Computed values

Fe4RhGa2 [R-3m], (01-12) facet; DFT (r2SCAN); workfunction 3.97 eV
ZrOs2 [P63/mmc], (21-30) surface; DFT (r2SCAN); workfunction 4.28 eV
L12 AgAu3 [Pm-3m], (211) surface; DFT (r2SCAN); workfunction 4.86 eV
antiperovskite MgCo3C, (111) facet; DFT (r2SCAN); workfunction 4.61 eV
Sc3CO2 [C2/m], (131) facet; DFT (r2SCAN); workfunction 1.73 eV
V2IrB2 [Pnnm], (031) surface; DFT (r2SCAN); workfunction 4.89 eV
TiNbGa [P63/mmc], (11-24) facet; DFT (r2SCAN); workfunction 4.11 eV
Hf2AlN MAX phase [P63/mmc], (10-11) facet; DFT (r2SCAN); workfunction 3.97 eV
TaRhGa [P63/mmc], (10-12) facet; DFT (r2SCAN); workfunction 4.54 eV
AsTe [Fm-3m], (110) facet; r2SCAN+rVV10; workfunction 4.44 eV
Y4CuTe3 [Cmmm], (201) facet; r2SCAN+rVV10; workfunction 3.24 eV
Hf3Ru4In [R-3m], (0001) facet; DFT (r2SCAN); workfunction 4.31 eV